## molybdenum thermal ALD on the Mo(110) surface by alternating MoO$_2$I$_2$ and CO pulses, doses: 10 Pa for 2 s then 100 Pa for 10 s, with 5 s purges
a mean-field microkinetic model on optB88-vdW//rev-vdW-DF2 (worse than guessing on published processes) results
remark: this model missed its lab check; saturation is unsure, as dense layers rebuild the surface; no growth of Mo, with solid MoO2 favoured; that may be false, as this functional puts deposition too far uphill
net growth per cycle (GPC) of Mo at 100 °C: 0.00 atoms/nm²

## a-Ga-Zn-O (cation ratio Ga:Zn = 1:2), O atom (neighbours Zn at 1.87 Å (which has 4 O), Zn at 1.89 Å (4 O), Zn at 2.01 Å (3 O), Zn at 2.16 Å (4 O); 2.58 Å from the defect) at an O vacancy holding one H (charge -1; as H on metal; the missing O was bonded to 2 Ga and 1 Zn; nearest metals Ga at 1.6 Å, Ga at 1.7 Å, Zn at 2.1 Å, Zn at 2.6 Å and Zn at 3.5 Å)
LAK on r2SCAN geometries results
remark: such values missed their lab check; a learned potential made the glass; metals trap two of the electrons, and in HSE06 such forms are almost never as stable as charge +1
nuclear quadrupole coupling constant C_Q of ¹⁷O: 2.65 MHz
η (EFG): 0.44

## Ru(0001)-p(2×2)-O (θ = 1/4, hcp sites), C atom (bonded to 3 H and N; C-N 1.45 Å; one of 3 alike) of intact adsorbed Al(NMe2)3, surface concentration Γ = 0.99 nm⁻²
r2SCAN ΔSCF on r2SCAN+rVV10 geometries results
remark: not checked against measurements
core-level C 1s binding-energy shift (relative to C bonded to 3 H and N in gaseous Al(NMe2)3, after adding the adsorbate-free surface's work function): -0.56 eV
initial-state part of the C 1s shift (relative to C bonded to 3 H and N in gaseous Al(NMe2)3, after adding the adsorbate-free surface's work function): 1.24 eV
final-state (screening) part of the C 1s shift (relative to C bonded to 3 H and N in gaseous Al(NMe2)3, after adding the adsorbate-free surface's work function): -1.80 eV

## [Hf(H$_3$SiO$_4$)(OH)$_4$(H$_2$O)]⁻ in aqueous solution, octahedral, singlet, ligand bound by 1 O, protonated at O ×3; ligand, in any protonation state: silicate
ωB97M-V/SMD//B3LYP-D4 with no outer waters results
Wiberg bond index (WBI) for Hf–O(ligand): 0.60
lowest Wiberg index between hafnium and a hydroxo ligand: 0.60
greatest Wiberg bond index from Hf to a hydroxido ligand: 0.75
hafnium–water Wiberg bond order (WBO): 0.29

## monoclinic (P21/c) Hf0.5Zr0.5O2 with Te on 3.12% of the cation sites, stress-free, one quasi-random Zr16Hf15TeO64 cell
DFT (LDA) results
remark: not checked against measurements
average ion-clamped dielectric constant ε$_∞$: 5.22

## one Sb atom on free-standing monolayer 1H-MoS$_2$ with O substituting both S atoms of one column
r2SCAN+rVV10 results
remark: this method missed its lab check; the saddle is unconfirmed
transition-state energy relative to the isolated atom, for passage through the sheet: 5.75 eV
saddle-point energy for Sb permeation through the sheet, relative to bulk Sb: 8.54 eV
energy relative to an adatom on the pristine sheet at the transition state for passing through: 6.03 eV

## Si(001)-2×1 with all other surface sites capped by H, band of the Si-Si stretch of SiH3 bonded to Si (one mode per cell) at the reacting site after the step Si2H6(g) → Si2H5* + H* (at the two atoms of one dimer (bare Si and bare Ge)), cell area 2.4 nm²
r2SCAN+rVV10 results
remark: the product may have lower forms
band position (harmonic approximation): 441 cm^-1

## bond scission of adsorbed CH$_2$NH$_2$ that gives CH$_2$* and NH$_2$* on the Si-terminated (111) surface of CoSi$_2$
r2SCAN+rVV10//rev-vdW-DF2 results
remark: not checked against measurements
reaction energy at infinite separation of the adsorbed species: -0.97 eV

## Al(Me-amd)I2(ads) → AlI$_2$(ads) + Me-amd(ads) on Al$_3$Sc(111) (Al/Sc-terminated), Me-amd: N,N'-dimethylacetamidinate
optB88-vdW//rev-vdW-DF2 results
remark: the same calculation in rev-vdW-DF2 missed its lab check; an adsorbate has partly split; DFT didn't follow the whole path
forward activation barrier from the adsorbed reactant: 0.89 eV

## quartz-type GeO$_2$, Zr incorporated on the Ge sublattice (Zr$_{Ge}$)
r2SCAN with HSE06 band edges results
maximum stable charge state, q$_{max}$: 2 e
lowest value of q among the stable charge states: 0.00 e

## SiBrI adsorbed on the Si-terminated (10$\bar{1}$1) surface of hexagonal MoSi$_2$
optB88-vdW//rev-vdW-DF2 results
remark: the same calculation in rev-vdW-DF2 missed its lab check; the surface itself rearranges; some starts fell apart, so it may be short-lived
energy of formation from HBr(g), SiH$_4$(g), HI(g) and H$_2$(g): -2.78 eV

## Ta in place of Ti at the head-to-tail 90° domain wall on (101) in tetragonal PbTiO3, charge +1, defect at (0.5, 0.5, 0.5) of the non-polar parent's cell, one defect per 89 Å² of wall
r2SCAN+rVV10 results
remark: not checked against measurements; the periodic cell distorts the wall's potential step; uncorrected for its images' field, which can attract the wall; a lower bound
highest overall energy barrier for domain-wall motion past the defect in the easier direction: 0.134 eV
overall barrier to wall passage through the defect, higher-barrier direction: 0.164 eV

## gas-phase reaction SnMe3(OH) → SnMe2(OH) + Me
ωB97M(2)//PBE0-D3(BJ) results
enthalpy of bond dissociation at 298 K: 293.3 kJ/mol

## gas-phase ion-pair formation e⁻ + GeMe3(CH2tBu) → GeMe3⁻ + CH2tBu⁺ (rearranged) + e⁻
r2SCAN-D4//ωB97X-D3(BJ) results
remark: not checked against measurements
thermochemical threshold at 0 K: 8.35 eV

## bare Cu(111), surface Cu atom (bonded to 9 Cu, and to C of the adsorbate; 0.1 Å above the adsorbate-free surface's top heavy atom; one of 2 alike) beside the adsorbed product of the step RuCp2 → Ru(C5H5)* + C5H5*, coverage 1.14 per nm²
r2SCAN+rVV10 results
remark: the product may have lower forms
min. Cu-Cu bond distance: 2.49 Å
longest Cu–Cu bond: 2.63 Å
distance from surface Cu to the bonded C atom of the adsorbate: 2.18 Å

## SiO$_2$(0001) (α-quartz, 9.7 geminal SiOH/nm²), etch step (*O)2Si(OH)2 + H2O(g) + NH3(g) → (*O)Si(OH)3 + *OH + NH3(g) (H2O breaking the Si-O back bond, with NH3 as the proton's relay), 1.44 nm² surface cell
transition-state theory on HSE06-D3(BJ)//r2SCAN+rVV10 with a ωB97M-V cluster correction results
remark: r2SCAN+rVV10 missed its lab check on barriers; the products lie above the transition state
common logarithm of the rate coefficient in s⁻¹ for crossing the barrier from the adsorbed state at 25 °C: -12.4
common logarithm of the rate coefficient in s⁻¹ for crossing the barrier from the adsorbed state at 250 °C: -2.3
common logarithm of the rate coefficient in s⁻¹ for crossing the barrier from the adsorbed state at 600 °C: 3.1

## gaseous SOF3, name: trifluorooxosulfur
ωB97X-D3(BJ) results
Hirshfeld partial charge on sulfur: 0.56 e
Hirshfeld partial charge on oxygen: -0.25 e
lowest Hirshfeld partial charge on any F atom: -0.12 e
highest q$_{Hirshfeld}$ among the F atoms: -0.06 e
Hirshfeld spin population on the S atom: 0.43
Hirshfeld spin population on the O atom: 0.10

## amorphous InGaZnO$_4$, Ga atom (bonded to 5 O; 3.94 Å from the defect) at interstitial H (charge -1; as H on metal; nearest metals Ga at 1.6 Å, Zn at 1.8 Å, Zn at 2.9 Å, Ga at 3.1 Å and Zn at 3.5 Å)
DFT-r2SCAN results
remark: such values missed their lab check; a learned potential made the glass; usually not the lowest form at this charge; includes a lasting rearrangement of the glass
⁷¹Ga quadrupole coupling constant (C_Q): 15.5 MHz
η (EFG): 0.37

## homogeneous gas-phase protolytic reaction between BCl$_3$ and NH$_3$ producing BCl$_2$NH$_2$ and HCl
CCSD(T)//ωB97X-D3(BJ) results
remark: the same calculation in ωB97M-V missed its lab check on activation energies
activation enthalpy at 298 K relative to the separated reactants on the singlet surface: 24.0 kJ/mol

## Si(001)-(2×1):H surface with SB steps of the rebonded type, bare only at the reaction site, reaction CH3* + H* → CH4(g) (recombinative desorption) at the two atoms of the upper terrace's last dimer (Ge-CH3 and Ge-H), 4.73 nm² surface cell
transition-state theory on rev-vdW-DF2//r2SCAN+rVV10 results
remark: r2SCAN+rVV10 missed its lab check on barriers
common logarithm of the reaction rate constant over the barrier (s⁻¹) at T = 400 °C: -2.1
common logarithm of the reaction rate constant over the barrier (s⁻¹) at T = 600 °C: 1.5
common logarithm of the reaction rate constant over the barrier (s⁻¹) at T = 800 °C: 3.8
common logarithm of the reaction rate constant over the barrier (s⁻¹) at T = 1000 °C: 5.3

## MgO (space group Fm-3m), interstitial H, charge -1, no free-carrier scattering, 1e20 defects/cm³, 300 K, relaxation-time approximation
HSE06 (partly with r2SCAN force constants) + T-matrix and Boltzmann transport results
remark: the same calculation in r2SCAN missed its lab check on dopants that give free carriers; the defect's scattering is probably a little low
phonon frequency at 50% thermal conductivity accumulation: 5.9 THz
phonon mean free path ℓ at which the normalised accumulated κ is 50%: 31 nm

## O-site N dopant in amorphous InGaZnO (In/Ga/Zn = 2/1/3), oxygen site, original nearest neighbors: Ga 1.87 Å, Zn 1.97 Å, Zn 2.02 Å, Zn 2.20 Å
DFT-r2SCAN results
remark: a learned potential made the glass; not checked against measurements, and a related check on crystals missed; one site in one model
reaction energy ΔE for V_O (charge 0) + ½N$_2$ → filled site (charge -1) with E$_F$ at the conduction band minimum (negative if favourable): 0.40 eV
reaction energy ΔE for V_O (charge +2) + ½N$_2$ → filled site (charge -1) with E$_F$ at the conduction band minimum (negative if favourable): 1.53 eV

## hexagonal CoSn (space group P6/mmm), slip along [0001] on the (01$\bar{1}$0) plane, slip between atomic layers separated by 1.51 Å
LDA on r2SCAN geometries results
remark: not checked against measurements
unstable stacking fault energy γ$_{usf}$ with relaxation only normal to the slip plane: 1968 mJ/m²

## gas-phase dissociation HfCp2(NH2)⁺ → HfCp2⁺ + NH2
ωB97M-V//ωB97X-D3(BJ) results
remark: not checked against measurements
energy of dissociation at 0 K: 4.59 eV

## monoclinic ZrO$_2$, Sb incorporated on the Zr sublattice (Sb$_{Zr}$), ground-state configuration in each charge state
DD-r2SCAN results
remark: not checked against measurements
lowest principal elastic dipole moment at charge -1 and E$_F$ = E$_v$ (positive sign: defect expands the lattice): 10.8 eV
middle of the three eigenvalues of the elastic dipole P, charge state q = -1, Fermi level pinned at the VBM, P > 0 for expansion: 11.8 eV
maximum principal elastic dipole, charge -1, E$_F$ − E$_{VBM}$ = 0 (positive for expansion): 16.7 eV

## near-interface Si dangling bond with two O and one Si back-bonds at SiO$_2$ on Si(110), 1.4 Å into the amorphous SiO2 from interface 1, total charge 0, reaction: Si• + HF → Si-F + H
LC-ωPBE + transition-state theory with a kT/h prefactor results
remark: one path at one site in one model; the released atom ends up bonded, not free; more than one step, with one saddle converged; not checked against measurements
log10 of the zero-point-energy-corrected forward reaction frequency in Hz (s⁻¹) at 125 °C: 7.1
log10 of the zero-point-energy-corrected forward reaction frequency in Hz (s⁻¹) at 400 °C: 9.7
log10 of the reverse-reaction rate per second with zero-point vibrational energy correction, 125 °C: -7.6
log10 of the reverse-reaction rate per second with zero-point vibrational energy correction, 400 °C: 1.0

## wurtzite GaN (space group P63mc), C on Ga's site, in the growth that favours it most, with chemical potentials relative to the elements of 0 eV for C and -0.27 eV for Ga
r2SCAN with HSE06 band edges + a hydrogenic model with r2SCAN's band mass results
remark: not checked against measurements
formation energy in the 0 charge state with the Fermi level at the valence band maximum: 5.83 eV

## reaction in water in which H$_2$O$_2$, acting with HCl, oxidizes the Ge–Si bond of Ge(SiH$_3$)(OH)$_2$-SiH$_3$ (a molecular model of SiGe), 3 further explicit waters, etchant at 1 mol/L, its parts already together, an alternative to the lowest path found, multistep oxidation
ωB97M-V/C-PCM//B3LYP-D4 results
remark: this method missed its lab check; ωB97M-V's barriers for Ge and SiGe are far above those from measured etch rates
Gibbs free energy barrier at 25 °C (largest rise from the reactants or any preceding minimum): 84.7 kJ/mol

## gaseous NiCl2(NMe3), name: dichloro(trimethylamine)nickel
ωB97X-D3(BJ) results
vibrational zero-point energy: 3.450 eV

## the gas-phase dissociative ionization e⁻ + Hf(OEt) → Hf⁺ + OEt + 2 e⁻
PBE0-D3(BJ)//ωB97X-D3(BJ) results
remark: not checked against measurements; an atom's spin-orbit lowering may be too small; a structure keeps a stray imaginary mode
thermochemical threshold at 0 K: 11.64 eV

## α-Al$_2$O$_3$ (space group R$\bar{3}$c), Zn-C pair (Zn$_{Al}$–C$_{Al}$), charge +2, C1 symmetry, atom: the defect's C, with 3 O as neighbours
DFT-r2SCAN results
highest single-atom vibrational wavenumber with all other atoms frozen: 1260 cm^-1
ν̃_E (intermediate-stiffness axis, all other atoms fixed): 1205 cm^-1
lowest vibrational wavenumber from the single-atom partial Hessian (all other atoms frozen): 732 cm^-1

## the MnP-type NiSi(010) / rock-salt TiN(001) junction, listed from the bottom up, matched at 5:16 surface cells, strained by up to 2.4%, each crystal's close-packed rows turned from the last one's by 3°
RPBE results
remark: the same calculation in r2SCAN missed its lab check; an idealized interface; a lower structure may exist
work of adhesion between NiSi (bottom) and TiN (top): 0.74 J/m2